First-principles data

Pb₂TiSnO₆ (Pmm2) / MACE-MPA-0 (machine-learned potential) / lowest optical phonon at the zone centre (negative if imaginary) -40.93 cm⁻¹
BaPbRu₂O₆ (Imm2) / MACE-MPA-0 (machine-learned potential) / lowest optical phonon at the zone centre (negative if imaginary) 17.35 cm⁻¹
Ga5ScN6 (Cm) / PET-OMat-S (machine-learned potential) / lowest optical phonon at the zone centre (negative if imaginary) 129.3 cm⁻¹
MoWS4, sheet, +6% biaxial strain in its plane / Stillinger-Weber (force field) / lowest optical phonon at the zone centre (negative if imaginary) 133.9 cm⁻¹
WMoCuAl₅ (P4/mmm) / EAM (force field) / lowest optical phonon at the zone centre (negative if imaginary) 81.26 cm⁻¹
Zn2SSe (P-4m2), -2.4% biaxial strain in the (001) plane / PBEsol / lowest optical phonon at the zone centre (negative if imaginary) 76.25 cm⁻¹ / mean electronic relative permittivity 6.720
Sr₂CaGa₃Ge₃H₃ (R3) / PET-OMat-S+D3(BJ) (machine-learned potential) / lowest optical phonon at the zone centre (negative if imaginary) 93.46 cm⁻¹
CuAu-ordered GaSb₀.₅As₀.₅, +1.6% biaxial strain in the (110) plane / AM05 / lowest optical phonon at the zone centre (negative if imaginary) 61.25 cm⁻¹
Ge2ZrTiO6 (P4/mmm) / SevenNet-l3i5 (machine-learned potential) / lowest optical phonon at the zone centre (negative if imaginary) -278.1 cm⁻¹
Cu₂O (Pn-3m) / PBE / lowest optical phonon at the zone centre (negative if imaginary) 66.82 cm⁻¹
ordered Hg₀.₅Cd₀.₅Se (P3m1), at 2 GPa / PBE / lowest optical phonon at the zone centre (negative if imaginary) 23.10 cm⁻¹
Mg₂GaVP₄ (I-4), -1% biaxial strain in the (100) plane / PBEsol / lowest optical phonon at the zone centre (negative if imaginary) 76.02 cm⁻¹
Cs2CuBiF6 (Fm-3m) / MACE-MPA-0 (machine-learned potential) / lowest optical phonon at the zone centre (negative if imaginary) 51.98 cm⁻¹
Li4YNbO6 (C2) / SevenNet-l3i5 (machine-learned potential) / lowest optical phonon at the zone centre (negative if imaginary) 40.74 cm⁻¹
ordered GaP₀.₂₅As₀.₅Sb₀.₂₅ (Amm2) / PET-OMat-S (machine-learned potential) / lowest optical phonon at the zone centre (negative if imaginary) 43.44 cm⁻¹
TaVC (P3m1) / PET-OMat-S (machine-learned potential) / lowest optical phonon at the zone centre (negative if imaginary) 30.40 cm⁻¹
NbCoPb (F-43m), +4.5% biaxial strain in the (110) plane / PET-OMAD-S (machine-learned potential) / lowest optical phonon at the zone centre (negative if imaginary) 149.7 cm⁻¹
TiSiO₄ (Cmmm), +1.6% biaxial strain in the (010) plane / rigid-ion Morse (force field) / lowest optical phonon at the zone centre (negative if imaginary) -117.4 cm⁻¹
CsScF₄ (I-4m2) / SevenNet-l3i5 (machine-learned potential) / lowest optical phonon at the zone centre (negative if imaginary) -43.62 cm⁻¹
MoS₂, sheet, +1% uniaxial strain along a shortest lattice vector, other dimensions held / MACE-MPA-0 (machine-learned potential) / lowest optical phonon at the zone centre (negative if imaginary) 250.7 cm⁻¹
ordered CuIn₀.₅Ga₀.₅O₂ (P-3m1), -1.2% biaxial strain in the (0001) plane / MACE-MPA-0+D3(BJ) (machine-learned potential) / lowest optical phonon at the zone centre (negative if imaginary) 39.09 cm⁻¹
LaB₆ (Pm-3m), at 4 GPa / LDA / lowest optical phonon at the zone centre (negative if imaginary) 198.9 cm⁻¹
MgZn₂SeTe₂ (P3m1) / PET-MAD-S 1.6 (machine-learned potential) / lowest optical phonon at the zone centre (negative if imaginary) 42.82 cm⁻¹
KCd₄P₃ (R-3m) / r²SCAN / lowest optical phonon at the zone centre (negative if imaginary) 41.44 cm⁻¹
PtSi (P2₁3), on the lattice of CoSi / PBE / lowest optical phonon at the zone centre (negative if imaginary) 79.12 cm⁻¹
ordered Cd₀.₅Zn₀.₅Te (P3m1), at 1.5 GPa / PET-OMat-S+D3(BJ) (machine-learned potential) / lowest optical phonon at the zone centre (negative if imaginary) 24.89 cm⁻¹
CSnO₄ (C2) / SevenNet-0 (machine-learned potential) / lowest optical phonon at the zone centre (negative if imaginary) 55.75 cm⁻¹
InGaAl2P4 (R3m) / PBEsol / lowest optical phonon at the zone centre (negative if imaginary) 51.42 cm⁻¹
AgAuSn (I4/mmm) / MACE-MPA-0 (machine-learned potential) / lowest optical phonon at the zone centre (negative if imaginary) 39.41 cm⁻¹
RePtNiGa (F-43m) / MACE-MPA-0 (machine-learned potential) (remark: not the ground state) / lowest optical phonon at the zone centre (negative if imaginary) 88.18 cm⁻¹
ThHg2 (P63/mmc), -3.6% biaxial strain in the (10-10) plane, other dimensions held / r²SCAN / lowest optical phonon at the zone centre (negative if imaginary) 62.49 cm⁻¹
Sn₂GePb₂ (Imm2) / LDA / lowest optical phonon at the zone centre (negative if imaginary) 22.84 cm⁻¹